DFT results

Formula  Space group  Theory  Result
olivine-type Cd2GeO4  -  hybrid DFT (HSE06)  total magnetic moment per atom 0.00 μB/atom
BeCO3  P4122, #91  DFT (r2SCAN)  total magnetic moment per atom 0.00 μB/atom
NiCu2Al3  R-3m, #166  DFT (r2SCAN)  enthalpy of formation -0.39 eV/atom
Y2Be2SiO7  P21, #4  DFT (r2SCAN)  enthalpy of formation -3.42 eV/atom